Simulation summary

r2SCAN meta-GGA run on AuCsH3N (space group C2/c, #15), mercury dopant on a gold site, 1 out of 8 (remark: doubtful) finished: calculated maximum gap around the Fermi energy = 0.458 eV
r2SCAN meta-GGA run on CaIn3Pd4Sr2 (space group P-4m2, #115), neutral missing indium atom (5-fold site), calculated in a cell of 30 atoms finished: average nearest-neighbor outward relaxation at the defect site = -0.699 Å, greatest distance moved by any host atom = 1.528 Å
DFT (PBEsol) run on ZrIrCu (space group Cmcm) finished: atomic volume = 16.0 Å^3/atom
HSE06 hybrid DFT run on CdHg2Zn3Se6 (space group Pmm2), neutral Hg vacancy (site 2 of 2), 24-atom cell (remark: doubtful: the run may have ended in a false, metastable or unconverged electronic or spin state) finished: calculated maximum gap around the Fermi energy = 1.301 eV, calculated E_gap (HOMO-LUMO) = 0.000 eV
DFT (PBEsol) run on Al11Ti5 (space group P4mm, #99), neutral antisite titanium on the aluminum sublattice (site 1 of 7), calculated in a cell of 32 atoms finished: average DOS within approximately ±0.4 eV of the Fermi level = 0.560 states/eV per atom
DFT (PBEsol) run on D022 TaPd3 (space group I4/mmm), Lu substituting for Pd (site 1 of 2), 1 in 27 finished: average DOS within approximately ±0.4 eV of the Fermi level = 0.456 states/eV per atom
HSE06 hybrid DFT run on AsIn6Sb5 (space group P4mm, #99) (remark: doubtful) finished: average DOS within approximately ±0.4 eV of the Fermi level = 0.240 states/eV per atom
r2SCAN meta-GGA run on Al6GaInSb8 (space group Cm, #8) finished: electron band mass = 0.13 m_0